Simulation summary

Compound; Symmetry; Case; Theory; Remark; Result; observed
ordered CdS₀.₇₅Se₀.₂₅; P3m1; -; HSE06+D3(BJ); -; "computed maximum gap around the Fermi energy 1.873 eV; computed gap between the highest occupied and lowest unoccupied levels 1.873 eV"; -
RuCuAl₄; R3̄m; Ge substituting for Al (GeAl) (4-fold site), 1-in-16 replacement; DFT-PBEsol; -; "lattice parameter along the a axis 4.077 Å; lattice parameter c 20.24 Å; average of the 4 shortest interatomic distances from the doping site 2.480 Å; change in average atomic volume -0.334 %"; -
CoNi₃Si₄; Pm; Fe substituting for Co (FeCo), biaxially strained by +2% in the ordered crystal's own (100) plane, 1 out of 4; DFT (LDA); doubtful: it includes the strain energy of another functional's geometry; substitutional energy 0.29 eV; -
ordered PbS₀.₈Se₀.₂; C2/m; -; DFT-PBE; doubtful; CBM effective mass 0.14 m_e; -
TiMoS₂Se₂; P3m1; As substituting for S (AsS) (next to 3 Mo), 1-in-8 replacement; GFN1-xTB (tight binding); doubtful: it relaxed to a cell whose proportions differ from the given one's by over 8%; D(E) averaged from about 0.4 eV below to about 0.4 eV above E_F 0.719 states/eV per atom; -
white tin (Sn); -; (100) facet, 8.7-Å-thick slab; optB86b-vdW; doubtful: it includes the strain energy of another functional's geometry; surface energy per unit area 0.63 J/m²; Sn (I41/amd): mean surface energy 0.68 J/m² (at the melting point)
SrCaPBr; P4/mmm; neutral Ca-on-Sr antisite (CaSr), 32-atom supercell, referenced to the pure elements; DFT-PBEsol; -; E_f -0.05 eV; -
KMgH3; Pm-3m; Rb substituting for K, 1 in 8; SevenNet-0 (machine-learned potential); -; substitutional energy 0.19 eV; -
monoclinic HfO₂ (010) surface; P2₁/c; 5.2-Å-thick slab; DFT-PBE; -; VBM depth below vacuum 3.90 eV; -
Ba₂CuHgS₄; P4/mmm; P substituting for S (PS) (5-fold site), 1-in-16 replacement; DFT (r2SCAN); doubtful; D(E) averaged from about 0.4 eV below to about 0.4 eV above E_F 0.212 states/eV per atom; -
tetragonal BaO₂; -; -; DFT-PBE; -; computed band gap E_g 2.34 eV; -
CdZn2S3; P3m1; Sb substituting for Cd, 1 in 4; DFT (r2SCAN); -; substitutional energy 3.15 eV; -